In experiments on undoped SiO2 (phase not stated), the band gap is 9.0 eV (indirect). The point defect B(Si) in low cristobalite (silica) (dopant: B, 25%) was studied in PBE+D3, where its computed widest gap in the density of states around EF equals 5.614 eV and its computed energy of the lowest unoccupied state relative to the highest occupied state equals 0.000 eV.
cubic VRu2Fe [#225] was studied in PBEsol (remark: doubtful: the average over energy may be far from the value at the Fermi level itself, and can even change the other way), where its spin polarization around the Fermi energy equals -17.43 %.
Within PET-MAD-S 1.6 (machine-learned potential), the point defect Zn(Sc) in trigonal Ge2Sc2Te5 [#164] (on 1 of 8 sublattice sites) (remark: doubtful: it includes the strain energy of another functional's geometry) is found to have a substitution energy of 2.5 eV.
Within PBE, tetragonal scandium tantalate [#88] is found to have an average volume per atom of 11 Å³/atom.
tetragonal ordered BeTe0.5Se0.5 [#115] was studied in PW91, where its computed bandgap energy equals 1.8 eV.
Within PBE, a neutral Mg vacancy in rock-salt MgS [Fm-3m] (32-atom cell, Mg-rich) is found to have a ΔEf of 5.3 eV.
Within LDA, orthorhombic silver(II) fluoride is found to have a mean density of states in a window of roughly ±0.4 eV centred on EF of 0.541 states/eV per atom.
A neutral In interstitial in phi-AgIn2 [I4/mcm] (24-atom cell) was studied in r2SCAN, where its mean density of states in a window of roughly ±0.4 eV centred on EF equals 0.343 states/eV per atom.
Within r2SCAN+rVV10, orthorhombic ordered MoS0.5Se1.5 [#31] (remark: doubtful: it includes the strain energy of another functional's geometry) is found to have a ΔEf of -0.8 eV/atom.
In experiments on YZn (Pm-3m), the band gap is 0 eV (a metal, no gap). B2 YZn was studied in PBE, where its computed bandgap energy equals 0.0 eV.
Within r2SCAN+D3(BJ), a two-dimensional structure of monoclinic In2AlGaSe2Te2 [#6] (2L) (remark: doubtful) is found to have a conduction band minimum below the vacuum level of 4.8 eV.
Within LDA, the (100) surface of B11 TiAg [P4/nmm] (5.7 Å film) is found to have a work function of 4.0 eV.
Within PBEsol, Nb4CN3 [Fmm2] is found to have a mean density of states in a window of roughly ±0.4 eV centred on EF of 0.347 states/eV per atom.
Within PBEsol, CaZn2Cu3 [Cmmm] is found to have a mean density of states in a window of roughly ±0.4 eV centred on EF of 0.435 states/eV per atom.
Within PBEsol, the point defect N(C) (site 1 of 3) in rhombohedral tetratantalum hafnium pentacarbide [#166] (on 1 of 20 sublattice sites) is found to have a mean density of states in a window of roughly ±0.4 eV centred on EF of 0.283 states/eV per atom.
Within RPBE, the orthorhombic MnVO4(100) surface [#65] (9.4 Å thick) is found to have a mean density of states in a window of roughly ±0.2 eV centred on EF of 0.223 states/eV per atom, a spin polarization around the Fermi energy of 99.28 % and a max. atomic spin moment ms of 3.708 μ_B.